Computed values

Compound, Space group, Method, Uranium 6d occupation number per atom, Occupied U 6d band centre relative to the VBM [eV], Uranium 5f occupation number per atom, Occupied U 5f band centre relative to the VBM [eV], Germanium 4s occupation number per atom, Occupied Ge 4s band centre relative to the VBM [eV]
Na2UGeO6, P42/m, r2SCAN, 1.7, -3.04, 2.5, -1.58, 0.6, -6.35